First-principles data

With r2SCAN+rVV10, we obtain for tetragonal (P42/nmc) ZrO2 with Y on 6.25% of the cation sites and compensating vacancies on 1.56% of the O sites (clamped to the polar phase's (111) plane at +2% biaxial strain, in its own lowest orientation, one quasi-random Zr30Y2O63 cell) (remark: the tetragonal cell is distorted, and is tetragonal only on average) an effective coordination number of Y of 7.6, a mean bond length of Y of 2.328 Å, an effective coordination number of Zr of 6.4, a mean bond length of Zr of 2.148 Å, an effective coordination number of O of 3.3 and a mean bond length of O of 2.157 Å.

With r2SCAN+rVV10, we obtain for Y/Nb-codoped ZrO2 in the antipolar Pbca phase, 3.12 cation% Y and 3.12 cation% Nb (stress-free, one quasi-random Zr30YNbO64 cell) an effective coordination number of Y of 6.9, a mean bond length of Y of 2.266 Å, an effective coordination number of Zr of 6.8, a mean bond length of Zr of 2.149 Å, an effective coordination number of Nb of 6.6 and a mean bond length of Nb of 2.051 Å.